Calculated properties

Calculations on the reaction O-H* + Hf(OiPr)4 → O-Hf(OiPr)3* + iPrOH (Hf(OiPr)4 = tetraisopropoxohafnium) at a full inhibitor layer of (dimethylamino)trimethylsilane (bound by SiMe3(NMe2) + H* → SiC3H9* + C2H7N; 2.8 per nm²) on OH-terminated amorphous SiO2 (4.1 OH nm⁻²) (supercell area 1.45 nm², p_gas = 10 Pa) with transition-state theory on rev-vdW-DF2//r²SCAN+rVV10 (remark: not checked against measurements; one patch of a glass that a learned potential made; the slab has a lower form; with estimated vibrations) yield an activation energy of the reaction from the adsorbed state, from the local Arrhenius slope at 250 °C of 1.46 eV, a lg(k/s⁻¹) for the reaction starting from the adsorbed state, 250 °C of -4.5, a log kb (base 10, backward reaction, s⁻¹) at 250 °C of 10.8 and a lg of the reactive collision probability at the surface at 250 °C of -18.1.

With transition-state theory on optB88-vdW//r²SCAN+rVV10, we obtain for the reaction N-H* + Ru(EtCp)(dmpd) → N-Ru(dmpd)* + EtCpH (Ru(EtCp)(dmpd) = (2,4-dimethylpentadienyl)(ethylcyclopentadienyl)ruthenium) at a full inhibitor layer of acetic acid (bound by AcOH + NH2* → C2H3O2* + NH3; 4.3 per nm²), less one molecule per cell, on amorphous Si3N4 with 4.3 NH2 and 4.3 NH per nm² (1.16 nm² cell, gas at 10 Pa) (remark: not checked against measurements; a spectator ligand has slipped on or left its metal; its edge-sharing tetrahedra may be unusually reactive; one patch of a glass that a learned potential made; the slab has a lower form; with estimated vibrations) an activation energy of the reaction from the adsorbed state, from the local Arrhenius slope at 250 °C of 2.81 eV, a lg(k/s⁻¹) for the reaction starting from the adsorbed state, 250 °C of -14.7, a log kb (base 10, backward reaction, s⁻¹) at 250 °C of 8.6, a log10 k in s⁻¹ for the product desorption step at 250 °C of 12.9 and a lg of the reactive collision probability at the surface at 250 °C of -22.5.

With transition-state theory on r²SCAN+rVV10, we obtain for the reaction Ru(EtCp)2 → C14H17Ru* + H* (by C-H scission; Ru(EtCp)2 = bis(ethylcyclopentadienyl)ruthenium) at a full inhibitor layer of 1,2,4-triazole (bound by triazole → C2H3N3*; 3.8 per nm²), less one molecule per cell, on bare ruthenium(0001) (supercell area 1.57 nm², p_gas = 10 Pa) (remark: not checked against measurements; with estimated vibrations) an activation energy of the reaction from the adsorbed state, from the local Arrhenius slope at 250 °C of 0.08 eV, a log10(A / s⁻¹) for the reaction from the adsorbed state at 250 °C of 12.8, a lg(k/s⁻¹) for the reaction starting from the adsorbed state, 250 °C of 12.0, a log kb (base 10, backward reaction, s⁻¹) at 250 °C of 5.9 and a lg of the reactive collision probability at the surface at 250 °C of 0.0.